Computed values

crystal	space group	system	functional	remark	²⁷Al isotropic hyperfine coupling constant [MHz]	²⁷Al dipolar hyperfine coupling b (A_∥ = a_iso + 2b) [MHz]
theta-aluminium oxide	-	vacancy–N defect pair (VAl–NO), charge +1, spin 1/2, on the Al site with 4 O at a mean 1.77 Å and the O site with 3 Al at a mean 1.83 Å, about C1 symmetry, nucleus: Al with 6 O at 1.83 to 2.00 Å, 2.7 Å from the atom with the most spin	HSE06	the isotropic part lacks core polarization	35.6	3.83
wurtzite AlN	P63mc	Co on Al's site, charge 0, spin 2, about Cs symmetry, nucleus: Al with 4 N at 1.89 to 1.91 Å, 3.06 Å from the atom with the most spin	r²SCAN on HSE06 geometries	the isotropic part lacks core polarization	3.50	0.91